Computed values

r²SCAN gives Ce<sub>3</sub>Y<sub>2</sub>ThN<sub>6</sub> [No. 12] a minimum yttrium–nitrogen bond distance d<sub>min</sub> of 2.49 Å, a minimum thorium–nitrogen bond distance d<sub>min</sub> of 2.51 Å and a minimum cerium–nitrogen bond distance d<sub>min</sub> of 2.53 Å.

r²SCAN predicts that ZrIrPdCu [No. 47] has a minimum palladium–copper bond distance d<sub>min</sub> of 2.71 Å and a minimum zirconium–iridium bond distance d<sub>min</sub> of 2.71 Å.

r²SCAN predicts that Cs<sub>3</sub>NaTl<sub>2</sub>F<sub>9</sub> [No. 164] has a minimum thallium–fluorine bond distance d<sub>min</sub> of 2.22 Å, a minimum sodium–fluorine bond distance d<sub>min</sub> of 2.32 Å and a minimum cesium–fluorine bond distance d<sub>min</sub> of 3.17 Å.

r²SCAN predicts that NdNiAl<sub>4</sub> [No. 63] has a minimum nickel–aluminum bond distance d<sub>min</sub> of 2.29 Å, a d<sub>NN</sub>(Al–Al) of 2.59 Å and a minimum neodymium–aluminum bond distance d<sub>min</sub> of 3.05 Å.

r2SCAN+rVV10 predicts that Sr<sub>2</sub>PmPaS<sub>6</sub> [No. 14] has a minimum protactinium–sulfur bond distance d<sub>min</sub> of 2.62 Å, a minimum promethium–sulfur bond distance d<sub>min</sub> of 2.78 Å and a minimum strontium–sulfur bond distance d<sub>min</sub> of 2.97 Å.

r²SCAN gives UCoGe [Pnma] a minimum cobalt–germanium bond distance d<sub>min</sub> of 2.45 Å and a minimum uranium–cobalt bond distance d<sub>min</sub> of 2.84 Å.

r2SCAN+U+rVV10 gives triclinic MnH2I4 [P-1, triclinic] a minimum hydrogen–iodine bond distance d<sub>min</sub> of 1.66 Å and a minimum manganese–iodine bond distance d<sub>min</sub> of 2.86 Å.

r²SCAN gives tolovkite (IrSbS) [P213] a minimum iridium–sulfur bond distance d<sub>min</sub> of 2.47 Å and a minimum antimony–sulfur bond distance d<sub>min</sub> of 2.51 Å.

r²SCAN predicts that BaSrSn [No. 62] has a minimum barium–tin bond distance d<sub>min</sub> of 3.44 Å and a minimum strontium–tin bond distance d<sub>min</sub> of 3.48 Å.

r²SCAN gives Ti<sub>3</sub>Ta<sub>3</sub>Si<sub>4</sub> [No. 38] a d<sub>NN</sub>(Si–Si) of 2.37 Å, a minimum titanium–silicon bond distance d<sub>min</sub> of 2.55 Å and a minimum tantalum–silicon bond distance d<sub>min</sub> of 2.59 Å.

r²SCAN gives Sr<sub>11</sub>Zn<sub>4</sub>In<sub>9</sub> [No. 65] a minimum zinc–indium bond distance d<sub>min</sub> of 3.07 Å, a minimum strontium–zinc bond distance d<sub>min</sub> of 3.14 Å and a minimum strontium–indium bond distance d<sub>min</sub> of 3.45 Å.

r2SCAN+rVV10 predicts that Cs3ThBr7 [Cm] has a minimum thorium–bromine bond distance d<sub>min</sub> of 2.87 Å and a minimum cesium–bromine bond distance d<sub>min</sub> of 3.46 Å.